vacuum-separated ZrO$_2$ (111) slab containing 6 cation planes and constructed from the non-centrosymmetric orthorhombic structure (space group Pca2_1), polar axis c, with 1 × (OH⁻ added on the positive face and H⁺ added on the negative face), doped with 1 Sr for Zr and 1 O vacancy per 46 Å² cell, dopants in the middle layers
functional: r2SCAN on r2SCAN+rVV10 geometries
remark: not checked against measurements; the doped film is only metastable
energy of solution of rock-salt SrO with formation of monoclinic ZrO$_2$: 0.992 eV per Sr